Calculated properties

Crystal; System; Theory; Remark; Result
non-crystalline In-Zn oxide of metal composition In:Zn = 1:1; "In atom (bonded to 5 O; 2.20 Å from the defect) at an O vacancy (charge +2; the missing O was bonded to 2 In and 2 Zn; nearest metals In at 2.2 Å, Zn at 2.3 Å, Zn at 2.5 Å, In at 2.7 Å and Zn at 2.9 Å)"; LAK on r2SCAN geometries; "such values missed their lab check, which had only other elements; a learned potential made the glass; includes a lasting rearrangement of the glass; the sign means little, as η is near 1"; ¹¹⁵In NMR quadrupolar coupling parameter C_Q 295 MHz
amorphous In-Ga-Zn-O (In:Ga:Zn = 3:2:1); "In atom (bonded to 5 O; 3.70 Å from the defect) at an O vacancy holding one H (charge -1; as H on metal; the missing O was bonded to 1 In, 1 Ga and 2 Zn; nearest metals Ga at 1.8 Å, Zn at 1.8 Å, In at 2.4 Å, Zn at 2.4 Å and Ga at 2.6 Å)"; HSE06 on r2SCAN geometries; "such values missed their lab check, which had only other elements; a learned potential made the glass; it may ionize in a larger cell; metals trap two of the electrons, and in HSE06 such forms are almost never as stable as charge +1"; ¹¹⁵In NMR quadrupolar coupling parameter C_Q 131 MHz
amorphous In-Zn oxide (In:Zn = 2:1); "In atom (with a share of the trapped electrons; neighbours O at 2.16, 2.17 and 2.19 Å; H at 1.91 Å; nearest metal In at 2.91 Å; 1.56 Å from the defect) at an O vacancy with one H 2.5 Å away (charge -1; as H on metal; the missing O was bonded to 4 In; the metals nearest to the vacant site are In at 1.6 Å, In at 1.9 Å, In at 2.4 Å, In at 2.6 Å and Zn at 3.6 Å)"; r²SCAN; "such values missed their lab check, which had only other elements; a learned potential made the glass; it may ionize in a larger cell; metals trap two of the electrons, and in HSE06 such forms are almost never as stable as charge +1"; "¹¹⁵In NMR quadrupolar coupling parameter C_Q 169 MHz; quadrupolar asymmetry parameter ηQ 0.44"
non-crystalline In-Ga oxide of metal composition In:Ga = 2:1; "In atom (bonded to 6 O; 3.46 Å from the defect) at interstitial H (charge +1; as a hydroxyl; nearest metals Ga at 2.6 Å, In at 2.7 Å, In at 2.8 Å, In at 2.8 Å and Ga at 3.1 Å)"; r²SCAN; "such values missed their lab check, which had only other elements; a learned potential made the glass"; "¹¹⁵In NMR quadrupolar coupling parameter C_Q 303 MHz; quadrupolar asymmetry parameter ηQ 0.66"
In2O3 (amorphous); In atom (bonded to 5 O at 2.03 to 2.34 Å), defect-free quenched configuration #5; LAK on r2SCAN geometries; "such values missed their lab check, which had only other elements; a learned potential made the glass"; ¹¹⁵In NMR quadrupolar coupling parameter C_Q -257 MHz
amorphous In-Ga-Zn oxide (In:Ga:Zn = 10:1:1); In atom (bonded to 5 O at 2.10 to 2.32 Å), defect-free, quenched sample 5; r2SCAN with semicore states; "such values missed their lab check, which had only other elements; a learned potential made the glass"; ¹¹⁵In NMR quadrupolar coupling parameter C_Q 68 MHz
amorphous In-Zn oxide (In:Zn = 1:2); "In atom (bonded to 5 O; to 4 O without the defect; 2.99 Å from the defect) at an O vacancy with one H 3.9 Å away (charge -1; as H on metal; the missing O was bonded to 1 In and 3 Zn; the metals nearest to the vacant site are In at 1.7 Å, Zn at 1.8 Å, In at 2.4 Å, In at 2.5 Å and Zn at 3.2 Å)"; LAK on r2SCAN geometries; "such values missed their lab check, which had only other elements; a learned potential made the glass; it may ionize in a larger cell; metals trap two of the electrons, and in HSE06 such forms are almost never as stable as charge +1; includes a lasting rearrangement of the glass; the sign means little, as η is near 1"; ¹¹⁵In NMR quadrupolar coupling parameter C_Q -258 MHz
non-crystalline In-Ga oxide of metal composition In:Ga = 3:1; "In atom (bonded to 6 O; 3.22 Å from the defect) at an O vacancy (charge +2; the missing O was bonded to 2 In and 1 Ga; nearest metals Ga at 2.0 Å, In at 2.5 Å, In at 3.0 Å, In at 3.2 Å and Ga at 3.4 Å)"; r²SCAN; "such values missed their lab check, which had only other elements; a learned potential made the glass; includes a lasting rearrangement of the glass"; "¹¹⁵In NMR quadrupolar coupling parameter C_Q -169 MHz; quadrupolar asymmetry parameter ηQ 0.46"
amorphous In-Ga-Zn oxide (In:Ga:Zn = 3:1:1); "In atom (neighbours O at 2.04, 2.05, 2.09, 2.10 and 2.45 Å; nearest metal Ga at 2.92 Å; 2.27 Å from the defect) at an O vacancy (charge +2; the missing O was bonded to 2 In and 1 Ga; nearest metals Ga at 1.7 Å, In at 2.1 Å, In at 2.3 Å, In at 3.2 Å and Ga at 3.3 Å)"; HSE06 on r2SCAN geometries; "such values missed their lab check, which had only other elements; a learned potential made the glass"; "¹¹⁵In NMR quadrupolar coupling parameter C_Q 201 MHz; quadrupolar asymmetry parameter ηQ 0.45"
amorphous InGaZnO4; "In atom (bonded to 6 O; 3.75 Å from the defect) at an O vacancy with one H 3.5 Å away (charge -1; as H on metal; the missing O was bonded to 3 In and 1 Ga; the metals nearest to the vacant site are In at 1.6 Å, In at 1.8 Å, In at 2.2 Å, Zn at 3.5 Å and Ga at 3.6 Å)"; LAK on r2SCAN geometries; "such values missed their lab check, which had only other elements; a learned potential made the glass; metals trap two of the electrons, and in HSE06 such forms are almost never as stable as charge +1; the sign means little, as η is near 1"; ¹¹⁵In NMR quadrupolar coupling parameter C_Q 90 MHz